Simulation summary

Task: estimate the r²SCAN result for Sc2Zr5O13 [R3].
Answer: highest LO frequency of the IR-active modes 755 1/cm